First-principles data

triclinic Hf2 N2 O1 [No. 1] | DFT (r2SCAN) | first-neighbor distance r(Hf–N) 2.08 angstrom | first-neighbor distance r(Hf–O) 2.10 angstrom